HSE06 on r2SCAN geometries run on bulk SiGe (F-43m) in which 3.7% of the germanium sites are occupied by nitrogen (impurity density 8.7×10²⁰ cm⁻³), ordered alloy, neutral dopants in a periodic supercell, undoped r2SCAN lattice parameters, 3m site symmetry, without SOC (remark: not checked against measurements; another form is close in energy, and other methods may prefer it) finished: calculated mean in-gap impurity-band position ⟨EIB⟩ − E_VBM (minority spin) = 0.87 eV, calculated bottom of the in-gap minority-spin impurity band, measured from the valence band maximum = 0.23 eV, calculated top of the minority-spin in-gap impurity band relative to the VBM = 1.18 eV, occupancy of the minority-spin in-gap impurity band = 1 %, N-projected weight of the in-gap impurity band (minority spin) = 8 %, contribution of the atoms neighboring N to the minority-spin in-gap impurity band = 29 %
rev-vdW-DF2 run on the reaction N2H4* + Br* → NH2NH* + HBr* on Mo(321) (remark: this method missed its lab check; a lower path, on which other bonds change too, may exist) finished: activation barrier from reactants adsorbed at infinite separation = 2.01 eV